Calculated properties

ZnS$_{1-x}$Se$_{x}$ (x = 0.9375)–AlAs heterointerface on a (110) GaAs substrate / HSE06 + spin-orbit coupling (remark: this method failed a lab check: barrier for electrons) / conduction band step from ZnS$_{0.0625}$Se$_{0.9375}$ to AlAs 0.182 eV